{"formula": "PbNd3Sn3TaO14", "sg": "P3121", "case": "temperature: 300", "xc": "r²SCAN", "largest eigenvalue of κ_lat (r2SCAN, phonon BTE, T = 300 K) [W/(m·K)]": 1.50, "direction-averaged phonon thermal conductivity of the isotopically pure crystal at 300 K from the Boltzmann transport equation with r2SCAN [W/(m·K)]": 1.52, "Γ_4ph/Γ_total of heat-carrying phonons at 300 K (r2SCAN, BTE) [%]": 17.0, "phonon mean free path at which the normalized cumulative κL reaches 0.5 (BTE with r2SCAN, T = 300 K) [nm]": 7.1, "aa component of the lattice thermal conductivity tensor at 300 K (BTE with r2SCAN force constants) [W/(m·K)]": 1.50, "lattice contribution to the thermal conductivity along b at 300 K (Boltzmann transport, r2SCAN meta-GGA) [W/(m·K)]": 1.50}